{"compound": "AlB3As4", "space_group": "R3m", "system": "pressure: 16 GPa", "method": "r2SCAN", "remark": "without LO-TO splitting", "highest zone-center phonon frequency [cm-1]": 760}
{"compound": "Ca4SnP", "space_group": "P4/mmm", "method": "PBEsol", "density of states within about 0.4 eV of the Fermi level [states/eV per atom]": 0.396, "highest zone-centre vibration of the computed cell [cm⁻¹]": 218.2}